Cr$_{2}$Pd$_{9}$Sb [P4/mmm], C$_{i}^{×}$, calculated in a cell of 24 atoms by DFT-r2SCAN => largest shift of a host atom 0.194 Å
Mg2Pt2ZnIn [P-4m2] by DFT-HSE06 (remark: doubtful) => density of states within about 0.4 eV of the Fermi level 0.361 states/eV per atom, energy of mixing from MgPtIn and MgPtZn in the F-43m structure 21.93 meV/atom
Co$_{5}$Pd [P4/mmm] by DFT-PBEsol => lattice constant a 2.538 Å, lattice constant c 10.39 Å, density 9.951 g/cm³, mean distance to the nearest neighbour 2.442 Å, shortest distance between two atoms 2.417 Å
CsClF [I4/mmm] by DFT-PBEsol => elastic constant C33 51.67 GPa, elastic constant C44 5.11 GPa, Poisson's ratio (Hill average) 0.321, longitudinal speed of sound in a polycrystal 2.880 km/s, transverse speed of sound in a polycrystal 1.478 km/s, elastic Debye temperature 162.6 K
Ce$_{2}$O$_{2}$S (11$\bar{2}$0) [P$\bar{3}$m1], 3.9 Å thick film by DFT-HSE06 => largest spin moment on one atom 0.897 μB
ordered Mg$_{0.5}$Cd$_{0.5}$Te (110) [Pmc2$_{1}$], 4.0 Å thick film by DFT-r2SCAN => electron affinity 3.0 eV
CoFeSi [P$\bar{3}$m1] by PBEsol+DMFT => largest lasting moment of a d shell in the paramagnet 2.334 μB, largest instantaneous moment of a d shell 2.582 μB
AlGaInSb$_{3}$ [Amm2] by DFT-r2SCAN (remark: doubtful: it includes the strain energy of another functional's geometry) => formation energy 0.0 eV per atom